Calculated properties

Crystal & Space group & Functional & Compression modulus [GPa] \\
\hline
PdCu4 & #84 & DFT-r2SCAN & 168 \\